First-principles data

| Formula | Case | Functional | Core-level Pt 4f7/2 binding energy (from the Fermi level, calibrated to one measured line) [eV] | Core-level Pt 4f7/2 binding-energy shift (relative to the substrate's own line) [eV] | Initial-state part of the Pt 4f7/2 shift (relative to the substrate's own line) [eV] | Final-state (screening) part of the Pt 4f7/2 shift (relative to the substrate's own line) [eV] |
|---|---|---|---|---|---|---|
| 0.25 ML O(fcc)/Pt(111)-(2×2) | surface Pt atom (bonded to 9 Pt; 1.3 Å below the surface's top heavy atom; one of 4 alike) | r2SCAN ΔSCF on r2SCAN+rVV10 geometries | 70.64 | -0.42 | -0.59 | 0.17 |